DFT results

crystal & space group & case & theory & remark & activation energy of diffusion at a fixed vacancy concentration [eV] \\
\hline
MoP & P-6m2 & Pd migration by the vacancy mechanism, on Mo's site, paired with a vacancy of Mo & PBEsol on r2SCAN geometries & the same calculation in r2SCAN missed its lab check; a structure wasn't relaxed in its final electronic state; an upper bound & 3.87 \\
NiAl & Pm-3m & V migration by the vacancy mechanism, on Ni's site, paired with a vacancy of Ni & RPBE on r2SCAN geometries & the same calculation in r2SCAN missed its lab check; an upper bound & 2.38 \\
ScAl & Pm-3m & Ru diffusing by the vacancy mechanism, on Al's site, paired with a vacancy of Al & r2SCAN & this method missed its lab check; the whole cell distorts, so it may depend on the cell's size; an upper bound & 2.79 \\
IrSi & Pnma & Pd diffusing by the vacancy mechanism, on Si's site, paired with a vacancy of Si, axes b < a < c & PBEsol on r2SCAN geometries & the same calculation in r2SCAN missed its lab check; an upper bound & 0.43 \\
IrAl & Pm-3m & Pd diffusing by the vacancy mechanism, on Al's site, paired with a vacancy of Al & optB86b-vdW on r2SCAN geometries & the same calculation in r2SCAN missed its lab check; may not be converged with the cell's size & 3.38 \\
Ni2Al3 & P-3m1 & Ga diffusing by the vacancy mechanism, on Al's site, paired with a vacancy of Al & PBEsol on r2SCAN geometries & the same calculation in r2SCAN missed its lab check; an upper bound & 0.56 \\
ZrN & Fm-3m & Cd diffusing by the vacancy mechanism, on N's site, paired with a vacancy of N & RPBE on r2SCAN geometries & the same calculation in r2SCAN missed its lab check & 2.94 \\
Ru2Al3 & I4/mmm & Nb diffusing by the vacancy mechanism, on Al's site, paired with a vacancy of Al & optB86b-vdW on r2SCAN geometries & the same calculation in r2SCAN missed its lab check; a lower, disordered structure isn't counted; an upper bound & 1.08 \\
TiSi2 & Cmcm & Au diffusing by the vacancy mechanism, on Si's site, paired with a vacancy of Si, axes a < c < b & r2SCAN & this method missed its lab check & 1.26 \\
RuAl & Pm-3m & In diffusing by the vacancy mechanism, on Ru's site, paired with a vacancy of Ru & RPBE on r2SCAN geometries & the same calculation in r2SCAN missed its lab check; an upper bound & 2.03 \\
NbSi2 & P6222 & Mg migration by the vacancy mechanism, on Si's site, paired with a vacancy of Si & optB86b-vdW on r2SCAN geometries & the same calculation in r2SCAN missed its lab check & 0.73 \\
Mo3Si & Pm-3n & Li diffusing by the vacancy mechanism, on Mo's site, paired with a vacancy of Mo & RPBE on r2SCAN geometries & the same calculation in r2SCAN missed its lab check & 2.06 \\
RhSi & Pnma & Be diffusing by the vacancy mechanism, on Si's site, paired with a vacancy of Si, axes b < a < c & r2SCAN & this method missed its lab check & 0.71 \\
TaC & Fm-3m & Na diffusing by the vacancy mechanism, on Ta's site, paired with a vacancy of Ta & RPBE on r2SCAN geometries & the same calculation in r2SCAN missed its lab check & 5.32 \\
Ta2C & P-3m1 & Ti migration by the vacancy mechanism, on Ta's site, paired with a vacancy of Ta & r2SCAN & this method missed its lab check & 3.29 \\
HfC & Fm-3m & Au diffusing by the vacancy mechanism, on Hf's site, paired with a vacancy of Hf & PBEsol on r2SCAN geometries & the same calculation in r2SCAN missed its lab check; an upper bound; a lower path may be missing & 1.61 \\
Ta2AlC & P63/mmc & Os diffusing by the vacancy mechanism, on Al's site, paired with a vacancy of Al & PBEsol on r2SCAN geometries & the same calculation in r2SCAN missed its lab check & 1.08 \\
RuSi & Pm-3m & Ni diffusing by the vacancy mechanism, on Ru's site, paired with a vacancy of Ru & RPBE on r2SCAN geometries & the same calculation in r2SCAN missed its lab check; an upper bound & 3.06 \\
ZrC & Fm-3m & Ir diffusing by the vacancy mechanism, on C's site, paired with a vacancy of C & optB86b-vdW on r2SCAN geometries & the same calculation in r2SCAN missed its lab check & 2.35 \\
Ti2AlN & P63/mmc & Sn migration by the vacancy mechanism, on Al's site, paired with a vacancy of Al & optB86b-vdW on r2SCAN geometries & the same calculation in r2SCAN missed its lab check & 0.46 \\
TiB2 & P6/mmm & Cr diffusing by the vacancy mechanism, on Ti's site, paired with a vacancy of Ti & r2SCAN & this method missed its lab check; may not be converged with the cell's size & 5.43 \\
NiSi2 & Fm-3m & Au diffusing by the vacancy mechanism, on Si's site, paired with a vacancy of Si & RPBE on r2SCAN geometries & the same calculation in r2SCAN missed its lab check & 1.34 \\
NbN & P-6m2 & Au migration by the vacancy mechanism, on N's site, paired with a vacancy of N & RPBE on r2SCAN geometries & the same calculation in r2SCAN missed its lab check & 2.30 \\
TiC & Fm-3m & Bi diffusing by the vacancy mechanism, on C's site, paired with a vacancy of C & RPBE on r2SCAN geometries & the same calculation in r2SCAN missed its lab check & 2.72 \\